Compound & Space group & Functional & Remark & Effective mass of electrons [m0] \\
\hline
Au$_2$Cs$_3$I & P4/mmm & vdW-DF3-opt1 & - & 0.35 \\
GeSnSSe & Cm & r2SCAN meta-GGA & doubtful: it relaxed to a cell whose proportions differ from the given one's by over 8% & 0.27 \\
ZnCd$_2$Mg$_2$S$_5$ & I$\bar{4}$m2 & DFT (PBEsol) & - & 0.19 \\
ZnHgBeSe$_3$ & Imm2 & TASK & - & 0.17 \\
LiSrAs & P6$_3$/mmc & optB88-vdW & - & 0.40 \\
HgPdTl$_2$I$_6$ & C2/m & r2SCAN meta-GGA & - & 1.13 \\
YTlTe$_2$ & R3m & r2SCAN+rVV10 & - & 0.45 \\
YRbTe$_2$ & P$\bar{3}$m1 & SG4 & - & 0.49 \\
GaAl7N4P4 & R3m & HSE06 hybrid DFT & doubtful: the gap is so narrow that the bands may be inverted & 0.22 \\
RhNaTe$_2$ & R3m & HSE06 hybrid DFT & - & 0.22 \\
Ag2InGaGeO6 & C2 & DFT (PBEsol) & - & 0.39 \\
Fr3HBrCl & C2/m & HSE06 hybrid DFT & - & 0.43 \\
CdLiP & R$\bar{3}$m & DFT-LDA & doubtful & 0.11 \\
HfZr3S8 & Pm & r2SCAN+D3(BJ) & doubtful & 0.58 \\
aluminum monoxycarbide & I$\bar{4}$2d & r2SCAN meta-GGA & - & 0.38 \\
Al$_2$Zn$_2$Se$_5$ & P$\bar{3}$m1 & r2SCAN meta-GGA & - & 0.31 \\
HfLa$_2$MgO$_6$ & C2/m & MS1 & - & 1.16 \\
AlYOSe$_2$ & P4/nmm & r2SCAN meta-GGA & doubtful & 0.94 \\
Sn3SSe5 & P3m1 & HSE06+D3(BJ) & - & 0.29 \\
Zn$_2$Cs$_2$AsP & C2/m & r2SCAN-L & doubtful & 0.39 \\
Zn$_2$CdBe$_3$S$_6$ & P3m1 & r2SCAN meta-GGA & - & 0.44 \\
Ga2SeTeS & Cc & r2SCAN+D4 & - & 0.19 \\
Zr$_4$S$_7$Te & R3m & r2SCAN meta-GGA & - & 0.28 \\
AgScBaSe$_3$ & Cmcm & r2SCAN+D3(BJ) & - & 0.81 \\